Crystal; Space group; Case; Method; Remark; Result
monoclinic HfO2; P21/c; Mg on Hf's site next to S on O's site, charge -1, spin 1/2, on the O site with 3 Hf at a mean 2.08 Å, about C1 symmetry, nucleus: Mg with 4 O at 1.95 to 2.21 Å and 1 S at 2.36 Å, part of the defect, 2.36 Å from the atom with the most spin; r2SCAN on HSE06 geometries; "this charge is never the stable one; the isotropic part lacks core polarization"; "isotropic HFCC of magnesium-25 -1.05 MHz; b(²⁵Mg) = (A∥ − a)/2 -0.45 MHz"
the gas-phase insertion NbF5 + GeH2 → Nb(GeH2F)F4; -; -; ωB97M-V//ωB97X-D3(BJ); "this method missed its lab check on transition metals' reaction enthalpies; the bond is only partly broken in the product"; "ΔH of reaction at 298 K -82.0 kJ/mol; reaction Gibbs energy Δ_rG at 100 °C and 1 bar -25.9 kJ/mol; reaction Gibbs energy Δ_rG at 200 °C and 1 bar -11.0 kJ/mol; reaction Gibbs energy Δ_rG at 300 °C and 1 bar 3.7 kJ/mol; reaction Gibbs energy Δ_rG at 400 °C and 1 bar 18.2 kJ/mol"